Calculated properties

the holmium gallium aluminum silicide Ho<sub>4</sub>Ga<sub>2</sub>AlSi<sub>2</sub> [#12] was studied in r2SCAN, where its cell volume per atom equals 21 Å³ per atom.

Within r2SCAN, the Hf-Os-Al compound Hf<sub>2</sub>Os<sub>5</sub>Al<sub>3</sub> [#166] (NSP calculation) is found to have a ρ of 15.34 g/cc, a cohesive energy of 6.95 eV/atom and a total density of states (TDOS) at E<sub>F</sub> of 0.573 per eV per atom.

Experiment gives Al2O3 (rhombohedral, R-3c) a formation enthalpy of -1675.7 kJ/mol (298 K). Within r2SCAN, Al2O3 [Amm2] is found to have a ΔH<sub>f</sub> of -3.2 eV/atom.

Within r²SCAN+U, La2Co2O5 [Pnma] is found to have a ρ of 6.34 g/cc and an energy above the convex hull of competing phases of 24 meV atom⁻¹.

Within r2SCAN, TaCrC [P4/mmm] is found to have a largest site-resolved magnetic moment of 1.63 μB, a saturation magnetic polarisation J<sub>s</sub> of 0.00 T, an abs(P(E<sub>F</sub>)) of 0.00 % and an E(lowest non-FM order) − E(FM) of -83 meV per magnetic atom.

LiAlH4 [Pbcn] was studied in r2SCAN, where its bulk modulus K equals 48 GPa.

V<sub>6</sub>SiN<sub>7</sub> [#166] was studied in r2SCAN, where its cell volume per atom equals 8 Å³ per atom.

BaFe4O4(AsO4)2 [R3m] was studied in r²SCAN+U, where its stabilisation energy of the lowest-energy order found (collinear or non-collinear) with respect to the candidate's own magnetic order equals 9.7 meV per magnetic atom, its energy lowering due to spin noncollinearity with the structure frozen equals 12.5 meV per magnetic atom, its angle between the nearest non-collinear spins equals 120 deg, its energy gain of noncollinear order over the lowest collinear state equals 9.7 meV per magnetic atom, its E(lowest coplanar or collinear) − E(noncoplanar) equals 0.0 meV per magnetic atom and its stabilisation of the most favourable collinear or non-collinear magnetic structure with respect to FM equals 175 meV per magnetic atom.

Within r2SCAN, BeSnAsP [#9] is found to have a modulus of rigidity of 51 GPa and a Young's modulus of 124 GPa.

Within r2SCAN, the Mn-Fe-Co compound Mn<sub>2</sub>Fe<sub>2</sub>Co [#166] is found to have a ρ of 7.35 g/cc, an energy above the convex hull of competing phases of 203 meV atom⁻¹, a cohesive energy of 4.04 eV/atom and a total density of states (TDOS) at E<sub>F</sub> of 0.53 per eV per atom.

A (011)-oriented surface of elemental antimony [#64] was studied in r²SCAN+D4, where its surface energy per unit area equals 0.3 J/m^2.

Experimentally, CdS (F-43m) has a density of 4.82 g/cm³ (cubic). Experimentally, CdS (P63mc) has a cohesive energy of 538 kJ/mol (heats of formation). cubic cadmium monosulfide [#216] was studied in r2SCAN, where its ρ equals 4.73 g/cc, its energy above the convex hull of competing phases equals -414 meV atom⁻¹ and its cohesive energy equals 2.82 eV/atom.

RuSF<sub>2</sub> [#11] was studied in r²SCAN+rVV10 (remark: the magnetic order is undecided), where its magnetic moment per atom equals 0.1 μB/atom.

the scandium gold phosphide Sc<sub>2</sub>Au<sub>3</sub>P<sub>4</sub> [#1] was studied in r²SCAN+rVV10, where its cell volume per atom equals 19 Å³ per atom.

Ta<sub>3</sub>SiBi<sub>2</sub> [#1] (NSP calculation) was studied in r²SCAN+rVV10, where its calculated E<sub>g</sub> equals 0.0 eV.

The (211) surface of Cr2IrO6 [P42/mnm] was studied in r2SCAN, where its surface energy per unit area equals 1.6 J/m^2.